| formula | symmetry | method | remark | result |
|---|---|---|---|---|
| InAlPSb | P3m1 | PET-OMat-S (machine-learned potential) | without LO-TO splitting | ω_max(Γ) 395 cm⁻¹ |
| monoclinic InAl3GaPAs4 | No. 8 | DFT-PBEsol | - | conduction-band effective mass 0.09 m_e |